Calculated properties

crystal & system & theory & remark & gallium-71 quadrupolar coupling C_Q [MHz] \\
\hline
low-density a-InGaZnO$_{4}$ (ρ = 5.53 g/cm³) & Ga atom (bonded to 4 O at 1.82 to 1.87 Å) (the lower in coupling of 2 such), quenched structure 2, no defects & r2SCAN with semicore states & such values missed their lab check; a learned potential made the glass; the sign means little, as η is near 1 & -20.2 \\